Within GFN1-xTB (tight binding), BeCu₂I₄ in I4̄2m is found to have a lowest zone-center optical phonon frequency (negative if imaginary) of 55.04 cm-1. Within HISS, C₇Cl₅N in Pc (remark: doubtful) is found to have a directionally averaged hole effective mass (harmonic mean) of 3.115 m_e. Pt₆Mn₅Ru in C2/m was studied in r²SCAN (remark: not the ground state; doubtful), where its DOS near EF (about ±0.4 eV) equals 0.678 states/eV per atom, its spin polarisation of the electronic states near the Fermi level equals 17.25 % and its largest local spin magnetic moment μ_spin equals 4.087 μ_B. Zn6Sn in R-3m was studied in LAK, where its calculated E_gap equals 0.00 eV. SeO3 in R-3c was studied in r²SCAN, where its compression modulus equals 144 GPa. Within PBEsol, YAgSi in P6̄2m (on the lattice of LuAgSi) is found to have a DOS near EF (about ±0.2 eV) of 0.164 states/eV per atom. Zr₂HgAl in P4/mmm was studied in LDA, where its DOS near EF (about ±0.2 eV) equals 0.688 states/eV per atom, its avg. Fermi velocity vF equals 4.106 10⁵ m/s, its polycrystalline shear modulus in the Voigt-Reuss-Hill approximation equals 57.22 GPa, its Young's modulus (Voigt–Reuss–Hill average) equals 149.5 GPa, its C11 equals 168.1 GPa and its C12 equals 105.3 GPa. TlTaF8 in Amm2 was studied in WC, where its directionally averaged hole effective mass (harmonic mean) equals 3.464 m_e. Within MACE-MPA-0+D3(BJ) (machine-learned potential), Ba2Ca2Zn2AsPBi2 in Cm is found to have a compression modulus of 44 GPa. SrAuO₂ in C2/m (-1% uniaxial strain along [010]) was studied in r²SCAN, where its CBM effective mass equals 0.54 m_e. VCoSi in Pnma (+1% biaxial strain in the (010) plane) was studied in r²SCAN, where its DOS near EF (about ±0.4 eV) equals 0.623 states/eV per atom, its elastic strain energy equals 2.333 meV/atom and its mean in-plane stress σ∥ (positive = tensile) equals 3.172 GPa. MgLa₂FeO₆ in C2/m (at 6 GPa) was studied in PBEsol+DMFT, where its largest paramagnetic-state d-shell local moment at long times equals 2.066 μ_B and its largest unscreened (instantaneous) d-shell local moment equals 2.353 μ_B. LiTiHf₂O₆ in I4/m was studied in r²SCAN+SOC, where its DOS near EF (about ±0.2 eV) equals 0.361 states/eV per atom. Within LDA, TlHF2 in R-3m is found to have a compression modulus of 35 GPa. Within LDA, VAg₃ in Pm3̄m is found to have a ΔHf of 0.40 eV/atom. Within EAM (force field), FeCoPt₄ in P2₁/m (remark: without LO-TO splitting) is found to have a highest Γ-point phonon frequency of 233 cm-1. Sr₉Te₂SeC₉ in P6̄2m was studied in SevenNet-l3i5 (machine-learned potential), where its C44 equals 22.28 GPa, its polycrystalline Poisson's ratio ν (Hill average) equals 0.317, its speed of sound (longitudinal, polycrystalline) equals 4.261 km s⁻¹, its shear sound speed (polycrystalline) equals 2.205 km s⁻¹ and its θD from elastic constants equals 254.4 K. LaAuZn₂Si in Imm2 was studied in PET-MAD-S 1.6 (machine-learned potential) (remark: without LO-TO splitting), where its highest Γ-point phonon frequency equals 294 cm-1. Within r²SCAN, La₂Mo₄O₁₅ in P2₁/c (+0.5% biaxial strain in the (001) plane) is found to have a volume per atom of 14.8 Å³ per atom. Within HSE06+D3, CCl₃F₃Si in C2/m (+2.4% uniaxial strain along [100]) is found to have a longest center-to-vertex distance in the Cl coordination polyhedron of 2.009 Å. SrLa2Pd9 in R-3m (at 4 GPa) was studied in PBEsol, where its volume per atom equals 18.1 Å³ per atom. Within HSE06+D3, CO2-III in Cmce (at 8 GPa) is found to have a longest center-to-vertex distance in the O coordination polyhedron of 1.158 Å and a volume change of -29.80 %. Within PET-OMat-S (machine-learned potential), Ca₁₀SeSTe₈ in C222 (remark: doubtful: it relaxed to a cell whose proportions differ from the given one's by over 8%) is found to have a ΔHf of -1.50 eV/atom. Within OFR2, double perovskite Ba₂CuOsO₆ (-4.5% biaxial strain in the (001) plane) is found to have a DOS near EF (about ±0.2 eV) of 0.537 states/eV per atom, a spin polarisation of the electronic states near the Fermi level of 57.71 % and a largest local spin magnetic moment μ_spin of 0.837 μ_B.